{"formula": "La5NiTe2", "sg": "Pbam", "case": "(010) surface, 6.3 Å film", "xc": "LDA", "calculated band gap [eV]": 0.00}